DFT-r2SCAN gives LuSc7Te (P-6) a formation energy from the elements of -0.32 eV per atom.
DFT-PBEsol predicts that FePdSnPb$_3$ (#5) has a formation energy from the elements of 0.02 eV per atom.
DFT-r2SCAN predicts that WMoO6 (P21/m) (remark: doubtful: it includes the strain energy of another functional's geometry) has a formation energy from the elements of -2.14 eV per atom.
DFT-PBE predicts that LiBiHf2O6 (R3) (remark: doubtful: it includes the strain energy of another functional's geometry) has a formation energy from the elements of -2.73 eV per atom.
DFT-PBE gives rock-salt PbSe a formation energy from the elements of -0.57 eV per atom. Experimentally, it has a formation enthalpy of -102.9 kJ/mol (298 K).
PET-OMat-S (machine-learned potential) predicts that Al6CoNi2 (P-31m) has a formation energy from the elements of -0.27 eV per atom.
TPSS predicts that Bi2TaNbO8 (Pm) (remark: doubtful: it includes the strain energy of another functional's geometry) has a formation energy from the elements of -1.97 eV per atom.
DFT-r2SCAN predicts that PdIr$_3$Co$_{12}$ (#187) (remark: doubtful: it includes the strain energy of another functional's geometry) has a formation energy from the elements of 0.07 eV per atom.
DFT-PBEsol gives ordered Mg$_{0.25}$Zn$_{0.75}$O (#221) a formation energy from the elements of -1.75 eV per atom.
DFT-PBEsol gives In4GaAlP6 (Cm) (remark: doubtful: it includes the strain energy of another functional's geometry) a formation energy from the elements of -0.29 eV per atom.
DFT (LDA) predicts that LaTaO$_4$ (#13) (remark: doubtful: it includes the strain energy of another functional's geometry) has a formation energy from the elements of -3.62 eV per atom.
PET-OMat-S (machine-learned potential) gives Sc2Ge4InGaTe10 (P3m1) (remark: doubtful: it includes the strain energy of another functional's geometry) a formation energy from the elements of -0.42 eV per atom.